First-principles data

Hf1 Nb1 Se3 Te1 [P3m1]; optB88-vdW (remark: without LO-TO splitting); highest zone-center phonon: 266 cm⁻¹